{"compound": "rhombohedral LiVO₂", "space_group": "No. 166", "method": "DFT-PBEsol", "density [g/cm^3]": 4.545, "average nearest-neighbor distance [angstrom]": 2.008, "cell parameter a [angstrom]": 2.765, "cell length c [angstrom]": 14.88, "mean distance between the vanadium site and the 6 closest atoms [angstrom]": 1.994, "expt.": "density 4.4 g/cm³, a = 2.84, c = 14.7 Å (α-NaFeO2 type)"}